Within r2SCAN meta-GGA, HfNiCuSi₂ (I-4m2) is found to have a phonon energy at which the cumulative resistivity at 77 K reaches 50% of its total of 14 meV.
Within r2SCAN meta-GGA, SrCuSn₂ (Cmcm) is found to have a phonon energy at which the cumulative resistivity at 77 K reaches 50% of its total of 8.0 meV.
Within r2SCAN meta-GGA, Y₂VIr₃ (R-3m) is found to have a phonon energy at which the cumulative resistivity at 77 K reaches 50% of its total of 14 meV.
Within r2SCAN meta-GGA, Y₄ZrN₅ (I4/m) is found to have a phonon energy at which the cumulative resistivity at 77 K reaches 50% of its total of 17 meV.
Within r2SCAN meta-GGA, YNi₂B₂C (I4/mmm) is found to have a phonon energy at which the cumulative resistivity at 77 K reaches 50% of its total of 15 meV.
Within r2SCAN meta-GGA, Ti₃Mn₂Ag (P4/mmm) is found to have a phonon energy at which the cumulative resistivity at 77 K reaches 50% of its total of 15 meV.
Pd₇Se₂ (P2₁/c) was studied in DFT (PBEsol), where its phonon energy at which the cumulative resistivity at 77 K reaches 50% of its total equals 8.5 meV.
PtSi₂ (Pnnm) was studied in PBEsol with spin–orbit coupling, where its phonon energy at which the cumulative resistivity at 77 K reaches 50% of its total equals 12 meV.
Sc₄InS₂ (Cmcm) was studied in r2SCAN meta-GGA, where its phonon energy at which the cumulative resistivity at 77 K reaches 50% of its total equals 12 meV.
Within r2SCAN meta-GGA, CaHgSn (P6₃mc) is found to have a phonon energy at which the cumulative resistivity at 77 K reaches 50% of its total of 6.6 meV.
Within r2SCAN meta-GGA, ScZr₂ (Cmcm) is found to have a phonon energy at which the cumulative resistivity at 77 K reaches 50% of its total of 15 meV.
Within r2SCAN meta-GGA, cubic Laves phase CaPd₂ is found to have a phonon energy at which the cumulative resistivity at 77 K reaches 50% of its total of 9.4 meV.